Calculated properties

CuScS2 in P3m1; BLYP; E_f -1.45 eV per atom
Al2AsP in R-3m; PBEsol; E_f -0.30 eV per atom
Al2GaP3 in I-4m2; PET-MAD-S 1.6 (machine-learned potential); E_f -0.66 eV per atom
Sn3PbTe4 in Pm-3m; PET-OMAD-S (machine-learned potential); E_f -0.31 eV per atom
TaSiC2 in R3m; r²SCAN; E_f -0.02 eV per atom
SnSrGe in P-6m2; PET-OMat-S (machine-learned potential); E_f -0.42 eV per atom
NbSiC in P4/nmm; r²SCAN+SOC; E_f -0.11 eV per atom
BeLiSb in P4/nmm; PET-OMat-S (machine-learned potential); E_f -0.22 eV per atom
ZnSr2N2 in I4/mmm; WC (remark: doubtful: it includes the strain energy of another functional's geometry); E_f -0.63 eV per atom
calcium wolframate (CaWO4) in I41/a; PBEsol; E_f -2.70 eV per atom; vs measured: formation enthalpy = -1640.2 kJ/mol, or -2.8333 eV/atom (tetragonal, 298 K)
ordered HgTe0.75S0.25 in P-43m; LDA; E_f -0.17 eV per atom
ZnCdBeTe3 in P3m1; LDA; E_f -0.32 eV per atom